DFT results

NiTi$_{3}$ [I$\bar{4}$2m, tetragonal]; DFT-r2SCAN; net magnetic moment μ: 0.00 μ_B/atom
FeCuSeS [I$\bar{4}$m2, tetragonal]; DFT-r2SCAN; mass per unit volume: 4.72 g/cm³; energy relative to competing phases: 18 meV/atom; E$_{coh}$: 3.96 eV per atom
Co$_{4}$MnLu [Cmmm, orthorhombic], transition: Curie; PBE linear response; linear-response Curie–Weiss temperature Θ$_{CW}$: 1077 K; spin-wave bandwidth (linear response): 691 meV; spin-wave stiffness D from linear response: 323 meV Å²
Ga$_{6}$Fe$_{6}$Ti [P6/mmm, hexagonal]; DFT-r2SCAN; largest site-resolved magnetic moment: 2.53 μB; saturation magnetic polarisation J$_{s}$: 0.88 T; absolute DOS spin polarization at E$_{F}$: 6 %; energetic preference for ferromagnetism over the lowest-lying alternative ordering: 6 meV per magnetic atom